DFT results

When the ZrO2 (110) (Fm-3m)/MoO3 (100) (Pnma) interface is calculated with r²SCAN+rVV10, the W_sep is 0.63 J m⁻², the shortest nearest-neighbor distance across the interface is 2.26 Å and the interfacial dipole energy is -0.71 eV.
When single-layer MoS2/Cu (110) is calculated with r²SCAN+rVV10 with HSE06 band edges (remark: this method failed a lab check: a barrier's change between two contacts, against spectra), the electron barrier height is 0.491 eV and the hole barrier height is 1.587 eV.
When the amorphous ZrO2–Hf3Mo interface is calculated with r²SCAN (remark: a learned potential made the glass; this method failed a lab check: effective work function on HfO₂), the Φm,eff is 3.664 eV.
We ran r²SCAN with HSE06 band edges on ZnO (10-10) with a CuAl overlayer (remark: this method failed its lab check) and found that its electron barrier height is -0.39 eV and its hole barrier height is 2.89 eV.
When the Tl (0001)/LaB6 (111) interface is calculated with r²SCAN+rVV10, the W_sep is 0.86 J m⁻², the metal–substrate work of adhesion Wa (not exceeding 2σ_metal) is 0.86 J m⁻², the wetting angle θ is 33 degrees and the interfacial separation is 2.55 Å.
We ran r²SCAN with HSE06 band edges on α-Ga2O3 (0001) with a HfRh overlayer (remark: this method failed its lab check) and found that its electron barrier height is 0.40 eV and its hole barrier height is 4.22 eV.
When the Mo3Ge (110) (Pm-3n)/RbO (001) (Immm) interface is calculated with r²SCAN+rVV10, the shortest nearest-neighbor distance across the interface is 3.65 Å and the interfacial dipole energy is 2.62 eV.
We ran r²SCAN+rVV10 with HSE06 band edges on Al4C3 (0001) (R-3m) deposited on BaTiO3 (100) (Amm2) and found that its band offset VBM(Al4C3) − VBM(BaTiO3) is 2.47 eV and its band offset CBM(Al4C3) − CBM(BaTiO3) is 1.09 eV.
We ran r²SCAN+rVV10 with HSE06 band edges on a film of Pt (111) (Fm-3m) on Sn2S3 (001) (Pnma) (remark: this method failed a lab check: a barrier's change between two metals on one substrate) and found that its electron barrier height is 0.45 eV and its hole barrier height is 0.77 eV.
When Ag on ZnO(0001) is calculated with r²SCAN, the interfacial energy σ is 1.08 J m⁻².
We ran r²SCAN with HSE06 band edges on InGaP2 (001) with a Cr overlayer (remark: this method failed a lab check: a barrier's change between two contacts on one III–V crystal; this method failed a lab check: a barrier's change between two nitrides or other such compounds on Si or Ge) and found that its electron barrier height is 0.73 eV and its hole barrier height is 1.00 eV.
When crystalline NbC on amorphous HfO2 with 7 O/nm² between them is calculated with r²SCAN (remark: a learned potential made the glass; this method failed its lab check), the Φm,eff is 4.192 eV.
We ran HSE06 + SOC on GaAs0.8125P0.1875/Ge on Ge(110) (remark: this method failed a lab check: barrier for electrons) and found that its band offset CBM(Ge) − CBM(GaAs0.8125P0.1875) is -0.080 eV.
We ran r²SCAN+rVV10 on the Ti3Se4 (10-10) (P63/m)/TiSi (001) (Pnma) interface and found that its W_sep is 1.70 J m⁻², its shortest nearest-neighbor distance across the interface is 2.52 Å and its interfacial contact potential is -0.39 eV.
When single-layer ZrNCl/NbS2 is calculated with r²SCAN+rVV10, the work of adhesion W_adh for rigid separation is 0.242 J m⁻², the interfacial spacing is 3.285 Å, the WF of the contact is 6.284 eV and the vacuum-level shift ΔE_vac upon sheet adsorption is -0.134 eV.
We ran r²SCAN+rVV10 on the RuAl (110)/Ti-terminated Ti5Si3 (0001) interface and found that its interfacial separation is 1.23 Å.
We ran r²SCAN on an amorphous Sc0.7Zr0.3O1.65 gate dielectric on GaN (remark: a learned potential made the glass) and found that its insulator density is 4.135 g/cm³ and its insulator ε∞ is 4.194.
When AlGaN (93.75% Al)/AlGaN (18.75% Al) on a (0001) GaN substrate is calculated with HSE06 + SOC, the band offset CBM(Al0.1875Ga0.8125N) − CBM(Al0.9375Ga0.0625N) is -1.014 eV, the computed bandgap of Al0.9375Ga0.0625N is 4.930 eV and the computed bandgap of Al0.1875Ga0.8125N is 3.572 eV.
We ran r²SCAN on La on BP(001) and found that its interfacial energy σ is -1.56 J m⁻².
We ran r²SCAN+rVV10 with HSE06 band edges on HfO2 (010) (Pbca) deposited on SrO (100) (Fm-3m) and found that its band offset VBM(HfO2) − VBM(SrO) is -0.63 eV and its band offset CBM(HfO2) − CBM(SrO) is 0.61 eV.
We ran r²SCAN on the amorphous SiO2–Pd3Hf interface (remark: a learned potential made the glass) and found that its Φm,eff is 4.142 eV, its work function of the separated electrode is 4.365 eV and its work of adhesion Wad for rigid separation is 0.563 J m⁻².
When SiGe (100) with a ScAu overlayer is calculated with r²SCAN with HSE06 band edges (remark: this method failed its lab check), the electron barrier height is 0.21 eV and the hole barrier height is 0.82 eV.
When crystalline AlNb on amorphous Al2O3 with 7 O/nm² between them is calculated with r²SCAN with HSE06 band edges (remark: a learned potential made the glass; doubtful), the hole barrier height is 4.257 eV.
When a film of Pt (111) (Fm-3m) on MgGeN2 (100) (Pna21) is calculated with r²SCAN+rVV10 with HSE06 band edges (remark: this method failed a lab check: a barrier's change between two metals on one substrate), the electron barrier height is 2.27 eV and the hole barrier height is 1.90 eV.